Simulation summary

At the r2SCAN+rVV10 level, one NO molecule in bond-switching model of amorphous SiO2 at normal density (at one cell's bottleneck, in a ring of 7 Si and 7 O atoms, centred 2.37 Å from the nearest atom of the undisturbed glass, closest contact N to O 2.50 Å, at the transition state) (remark: the glass is a bond-switching model; the search can miss sites where the gas takes an electron or reacts; one of the path's saddles is unconfirmed, so the barrier may be too low) shows a rigid-host harmonic ω_max of the guest of 1960 cm^-1, a 2nd highest guest harmonic frequency in the frozen-host approximation of 240 cm^-1, an ω_harm of the guest (3rd highest mode, fixed host) of 230 cm^-1, a harmonic wavenumber ν̃ of the 4th highest guest mode in a rigid glass matrix of 190 cm^-1 and a harmonic wavenumber ν̃ of the 5th highest guest mode in a rigid glass matrix of 160 cm^-1.
According to r2SCAN+rVV10, one N2 molecule in glassy Nb2O5 (most favorable site in one cell, center to nearest glass atom 2.77 Å before insertion, shortest contact after insertion 2.60 Å for N–Nb, no thermal motion) (remark: a learned potential made the glass) has a rigid-host harmonic ω_max of the guest of 2510 cm^-1, a 2nd highest guest harmonic frequency in the frozen-host approximation of 230 cm^-1, an ω_harm of the guest (3rd highest mode, fixed host) of 190 cm^-1, a harmonic wavenumber ν̃ of the 4th highest guest mode in a rigid glass matrix of 140 cm^-1, a harmonic wavenumber ν̃ of the 5th highest guest mode in a rigid glass matrix of 100 cm^-1 and a harmonic wavenumber ν̃ of the 6th highest guest mode in a rigid glass matrix of 80 cm^-1.